Simulation summary

Compound, Case, Method, net Bader charge of the reacting Ru atom at the TS [e], net Bader charge of the reacting C atom at the TS [e], net Bader charge of the reacting H atom at the TS [e]
bare Ru(0001), "reaction Ru(EtCp)2 → C14H17Ru* + H* (by C-H scission; Ru(EtCp)2 = bis(ethylcyclopentadienyl)ruthenium) at a full inhibitor layer of p-toluidine (bound by toluidine → C7H8N* + ½ H2; 1.9 per nm²), less one molecule per cell,, 1.57 nm² cell", r2SCAN+rVV10, 0.11, -0.29, -0.04